- Ga<sub>2</sub>NAs (R3m), neutral interstitial hydrogen (H<sub>i</sub>), supercell size: 28 atoms, reference: pure elements: GGA-PBE formation energy E<sub>f</sub> -0.08 eV